{"compound": "Bi2 Ti8 W1", "space_group": "C2/m, monoclinic", "method": "r²SCAN", "number of electrons in occupied 6p states per Bi atom": 3.8, "occupied Bi 6p band center relative to the Fermi level [eV]": -3.86}
{"compound": "NaNd(SO4)2·H2O", "space_group": "P3121", "method": "r²SCAN", "number of electrons in occupied 2p states per O atom": 4.9, "normalized first moment of the occupied O 2p projected density of states about the VBM [eV]": -2.68}
{"compound": "sillenite Bi₂₅FeO₄₀", "space_group": "P23, cubic", "method": "r2SCAN+U", "number of electrons in occupied 6s states per Bi atom": 1.7, "normalized first moment of the occupied Bi 6s projected density of states about the VBM [eV]": -8.33, "number of electrons in occupied 6p states per Bi atom": 1.4, "normalized first moment of the occupied Bi 6p projected density of states about the VBM [eV]": -3.52, "number of electrons in occupied 3d states per Fe atom": 5.7, "normalized first moment of the occupied Fe 3d projected density of states about the VBM [eV]": -4.75}
{"compound": "BaTiTeO6", "space_group": "P312", "method": "r²SCAN", "number of electrons in occupied 5p states per Ba atom": 5.9, "normalized first moment of the occupied Ba 5p projected density of states about the VBM [eV]": -9.75, "number of electrons in occupied 3d states per Ti atom": 1.9, "normalized first moment of the occupied Ti 3d projected density of states about the VBM [eV]": -2.56, "number of electrons in occupied 5s states per Te atom": 0.7, "normalized first moment of the occupied Te 5s projected density of states about the VBM [eV]": -8.49}
{"compound": "O2 Sb2 Sr2 Te3", "space_group": "C2/m, monoclinic", "method": "r2SCAN+rVV10", "number of electrons in occupied 5s states per Te atom": 1.8, "normalized first moment of the occupied Te 5s projected density of states about the VBM [eV]": -11.34, "number of electrons in occupied 5p states per Te atom": 4.7, "normalized first moment of the occupied Te 5p projected density of states about the VBM [eV]": -2.69}
{"compound": "Ni15 Sc1 Zn4", "space_group": "P4/mmm, tetragonal", "method": "r²SCAN", "number of electrons in occupied 3d states per Sc atom": 2.1, "occupied Sc 3d band center relative to the Fermi level [eV]": -2.56, "number of electrons in occupied 3d states per Ni atom": 8.9, "occupied Ni 3d band center relative to the Fermi level [eV]": -1.88, "number of electrons in occupied 3d states per Zn atom": 10, "occupied Zn 3d band center relative to the Fermi level [eV]": -7.24}
{"compound": "Ca3Ti5O12", "space_group": "C2/c", "method": "r2SCAN+U", "number of electrons in occupied 3d states per Ti atom": 2.1, "normalized first moment of the occupied Ti 3d projected density of states about the VBM [eV]": -4.76, "number of electrons in occupied 2p states per O atom": 5.0, "normalized first moment of the occupied O 2p projected density of states about the VBM [eV]": -4.75}
{"compound": "Hf(HPO₄)₂·H₂O", "space_group": "P2₁/c, monoclinic", "method": "r2SCAN+rVV10", "number of electrons in occupied 5d states per Hf atom": 1.7, "normalized first moment of the occupied Hf 5d projected density of states about the VBM [eV]": -3.76, "number of electrons in occupied 1s states per H atom": 0.4, "normalized first moment of the occupied H 1s projected density of states about the VBM [eV]": -6.56, "number of electrons in occupied 3p states per P atom": 1.1, "normalized first moment of the occupied P 3p projected density of states about the VBM [eV]": -5.01}
{"compound": "I7 In5 Mn1", "space_group": "Cm, monoclinic", "method": "r2SCAN+U+rVV10", "number of electrons in occupied 3d states per Mn atom": 5.2, "normalized first moment of the occupied Mn 3d projected density of states about the VBM [eV]": -4.70, "number of electrons in occupied 5s states per In atom": 1.8, "normalized first moment of the occupied In 5s projected density of states about the VBM [eV]": -3.30, "number of electrons in occupied 5p states per In atom": 1.1, "number of electrons in occupied 5p states per I atom": 5.3}
{"compound": "Cu4 Sc1 Te4", "space_group": "I4̄2m, tetragonal", "method": "r²SCAN", "number of electrons in occupied 3d states per Cu atom": 9.8, "occupied Cu 3d band center relative to the Fermi level [eV]": -2.31, "number of electrons in occupied 3d states per Sc atom": 2.0, "occupied Sc 3d band center relative to the Fermi level [eV]": -2.20, "number of electrons in occupied 5s states per Te atom": 1.8, "occupied Te 5s band center relative to the Fermi level [eV]": -11.30}
{"compound": "ScAg2In", "space_group": "P63/mmc", "method": "r²SCAN", "number of electrons in occupied 3d states per Sc atom": 1.8, "occupied Sc 3d band center relative to the Fermi level [eV]": -1.77, "number of electrons in occupied 4d states per Ag atom": 9.7, "occupied Ag 4d band center relative to the Fermi level [eV]": -5.39, "number of electrons in occupied 5s states per In atom": 1.3, "occupied In 5s band center relative to the Fermi level [eV]": -6.03}
{"compound": "Po4 Sc2 Sn1", "space_group": "C2/m, monoclinic", "method": "r2SCAN+rVV10", "number of electrons in occupied 6p states per Po atom": 4.5, "normalized first moment of the occupied Po 6p projected density of states about the VBM [eV]": -2.62}
{"compound": "Ca2RhPdSn4", "space_group": "Amm2", "method": "r²SCAN", "number of electrons in occupied 4d states per Rh atom": 8.6, "occupied Rh 4d band center relative to the Fermi level [eV]": -2.45, "number of electrons in occupied 4d states per Pd atom": 9.4, "occupied Pd 4d band center relative to the Fermi level [eV]": -3.63, "number of electrons in occupied 5s states per Sn atom": 1.5, "occupied Sn 5s band center relative to the Fermi level [eV]": -7.58}
{"compound": "CsNaAc2O4", "space_group": "Cmcm", "method": "r²SCAN", "number of electrons in occupied 2p states per O atom": 4.9, "normalized first moment of the occupied O 2p projected density of states about the VBM [eV]": -1.03}
{"compound": "Ni1 O10 Te2 V2", "space_group": "P1̄, triclinic", "method": "r2SCAN+U", "number of electrons in occupied 3d states per Ni atom": 8.1, "normalized first moment of the occupied Ni 3d projected density of states about the VBM [eV]": -2.68, "number of electrons in occupied 3d states per V atom": 2.9, "normalized first moment of the occupied V 3d projected density of states about the VBM [eV]": -3.76, "number of electrons in occupied 5s states per Te atom": 1.4, "normalized first moment of the occupied Te 5s projected density of states about the VBM [eV]": -8.19}
{"compound": "Tl2TeAt4", "space_group": "I4/mmm", "method": "r2SCAN+rVV10", "number of electrons in occupied 6s states per Tl atom": 2.0, "normalized first moment of the occupied Tl 6s projected density of states about the VBM [eV]": -4.87, "number of electrons in occupied 6p states per Tl atom": 1.0, "number of electrons in occupied 5s states per Te atom": 2.0, "normalized first moment of the occupied Te 5s projected density of states about the VBM [eV]": -10.70, "number of electrons in occupied 5p states per Te atom": 3.9}
{"compound": "Eu1 K1 O12 P4", "space_group": "P2₁/c, monoclinic", "method": "r²SCAN", "number of electrons in occupied 3p states per K atom": 6.0, "normalized first moment of the occupied K 3p projected density of states about the VBM [eV]": -11.08, "number of electrons in occupied 5d states per Eu atom": 1.1, "normalized first moment of the occupied Eu 5d projected density of states about the VBM [eV]": -3.51, "number of electrons in occupied 4f states per Eu atom": 6.1, "normalized first moment of the occupied Eu 4f projected density of states about the VBM [eV]": -0.72}
{"compound": "Ce2 Pu1 Rb2 S6", "space_group": "C2/m, monoclinic", "method": "r2SCAN+rVV10", "number of electrons in occupied 4p states per Rb atom": 6.0, "occupied Rb 4p band center relative to the Fermi level [eV]": -11.14, "number of electrons in occupied 5d states per Ce atom": 1.9, "number of electrons in occupied 4f states per Ce atom": 1.1, "occupied Ce 4f band center relative to the Fermi level [eV]": -0.78, "number of electrons in occupied 6d states per Pu atom": 2.0}
{"compound": "C9H15NO7", "space_group": "Cc", "method": "r2SCAN+rVV10", "number of electrons in occupied 2p states per C atom": 2.6, "normalized first moment of the occupied C 2p projected density of states about the VBM [eV]": -4.42, "number of electrons in occupied 1s states per H atom": 0.6, "normalized first moment of the occupied H 1s projected density of states about the VBM [eV]": -5.18, "number of electrons in occupied 2p states per O atom": 4.7, "normalized first moment of the occupied O 2p projected density of states about the VBM [eV]": -3.17}
{"compound": "S4 Sb1 Ti1", "space_group": "C2/m, monoclinic", "method": "r2SCAN+rVV10", "number of electrons in occupied 3d states per Ti atom": 2.6, "occupied Ti 3d band center relative to the Fermi level [eV]": -2.99, "number of electrons in occupied 5s states per Sb atom": 1.6, "occupied Sb 5s band center relative to the Fermi level [eV]": -9.70, "number of electrons in occupied 5p states per Sb atom": 2.4, "number of electrons in occupied 3p states per S atom": 4.6}
{"compound": "La3 Pd2 Sb4", "space_group": "C2/m, monoclinic", "method": "r2SCAN+rVV10", "number of electrons in occupied 5d states per La atom": 2.1, "occupied La 5d band center relative to the Fermi level [eV]": -2.55, "number of electrons in occupied 4f states per La atom": 0.2, "occupied La 4f band center relative to the Fermi level [eV]": -1.66, "number of electrons in occupied 4d states per Pd atom": 9.3, "occupied Pd 4d band center relative to the Fermi level [eV]": -3.36}
{"compound": "C7H12O10SZn", "space_group": "Cc", "method": "r2SCAN+rVV10", "number of electrons in occupied 2p states per O atom": 4.9, "normalized first moment of the occupied O 2p projected density of states about the VBM [eV]": -4.22, "number of electrons in occupied 3p states per S atom": 1.5, "normalized first moment of the occupied S 3p projected density of states about the VBM [eV]": -7.23}
{"compound": "Ba3 Pb5", "space_group": "Cmcm, orthorhombic", "method": "r²SCAN", "number of electrons in occupied 5p states per Ba atom": 5.9, "occupied Ba 5p band center relative to the Fermi level [eV]": -14.24, "number of electrons in occupied 6s states per Pb atom": 1.7, "occupied Pb 6s band center relative to the Fermi level [eV]": -8.42, "number of electrons in occupied 6p states per Pb atom": 3.0, "occupied Pb 6p band center relative to the Fermi level [eV]": -1.90}
{"compound": "strontium trisulfide", "space_group": "P4̄2₁m, tetragonal", "method": "r²SCAN", "number of electrons in occupied 3p states per S atom": 4.5, "normalized first moment of the occupied S 3p projected density of states about the VBM [eV]": -3.13}